Calculated properties

| crystal | symmetry | theory | result |
|---|---|---|---|
| C4H8AgFN8 | P-1 | r2SCAN+rVV10 | CBM effective mass 1.80 m_e |
| monoclinic Tl₂Re₃S₆ | C2/c | r²SCAN | sulfur 3p band centre (filled states only, valence band top at zero) -3.48 eV |
| trigonal Cs₃TlHg₂Br₈ | P-3m1 | r2SCAN+rVV10 | zz component of the Tl electric-field-gradient tensor in its principal axis system -6.33 ×10²¹ V/m²; EFG asymmetry parameter η at the Tl site 0.00 |
| orthorhombic Sr₄MgAg₃ | Pmm2 | r²SCAN | real part ε1 of the complex permittivity for 633 nm light -9.6; ε2 at 633 nm 6.9 |
| rhombohedral Ac₂ZnCoO₆ | R-3 | HSE | calculated band gap 2.00 eV |
| monoclinic Y₆C₂SeS₃ | C2/m | r²SCAN | lightness in the CIE L*a*b* color space 55; CIELAB a* 0.00; colour coordinate b* -1; C* 1 |
| Cs2Pa2NpSe6 | C2/m | r2SCAN+rVV10 | largest sphere-integrated spin magnetic moment 3.69 Bohr magnetons |
| orthorhombic ScZrZn₂ | Cmcm | r²SCAN | ΔEf -0.35 eV/atom |
| monoclinic HfTi₄Ta | C2/m | r²SCAN | DOS at the Fermi level (SOC included) 1.28 per eV per atom; cohesive energy Ec including the spin-orbit interaction 5.27 eV/atom |
| monoclinic RuSbAs | P2₁/c | r²SCAN | ΔEf -0.35 eV/atom |
| rhombohedral MgPd₃Zn₃ | R-3m | r²SCAN | R(450 nm) 50 %; R(550 nm) 63 %; R(633 nm) 75 %; R(650 nm) 76 % |
| orthorhombic Co₃IrPt₄ | Pmma | r²SCAN | density of electronic states at εF 0.79 per eV per atom |
| rhombohedral Ti₂V(PO₄)₃ | R-3c | r2SCAN+U | dNN(P–O) 1.52 Å; dNN(Ti–O) 1.92 Å; dNN(V–O) 2.19 Å |
| rhombohedral K₂Mg(SeO₃)₂ | R-3m | r²SCAN | dNN(Se–O) 1.70 Å; dNN(Mg–O) 2.13 Å; dNN(K–O) 2.78 Å |
| orthorhombic ZrFeGe₂ | Pbam | r²SCAN | dNN(Fe–Ge) 2.45 Å; shortest Ge–Ge distance 2.49 Å; dNN(Zr–Ge) 2.76 Å |
| PtAu2Sb6 | P-31m | r2SCAN+rVV10 | bare Drude plasma energy 4.27 eV; unscreened plasma energy (minimum over polarisation directions) 4.07 eV; first (lowest) plasmon energy 15.70 eV; −ε1/ε2 at 633 nm 0.29; solar absorptance of an opaque sample 32 %; T_vis of a 10 nm film 14 % |